monoclinic HfO$_2$, $\mathrm{Al_{Hf}}$-$\mathrm{Al_{Hf}}$, q = 0 by r²SCAN (remark: such values missed their lab check, which had only other elements; the frozen core may make Hf's shifts 10 to 20% too large) => defect-induced change in the 4f binding energy of one hafnium atom 3.3 Å from the center of the defect (initial-state model, relative to the perfect crystal) 0.07 eV, initial-state contribution to the Hf 4f XPS binding-energy shift from the pristine crystal, averaged over 2 atoms 5.0 Å from the defect centre -0.15 eV
monoclinic ordered Hf$_{0.5}$Zr$_{0.5}$O$_2$ (Pc), $\mathrm{H_{i}}$-$\mathrm{Vac_{O}}$, ferroelectric orthorhombic phase with alternating (001) planes of Hf and Zr, q = +1, at the O site neighboring 2 Hf at 2.04–2.14 Å and 1 Zr at 2.17 Å by r²SCAN (remark: such values missed their lab check, which had only other elements; the H fills the vacancy; the frozen core may make Hf's shifts 10 to 20% too large) => defect-induced change in the 4f binding energy of one hafnium atom 2.1 Å from the center of the defect (initial-state model, relative to the perfect crystal) 0.37 eV, defect-induced change in the 4f binding energy of one hafnium atom 2.2 Å from the center of the defect (initial-state model, relative to the perfect crystal) 0.20 eV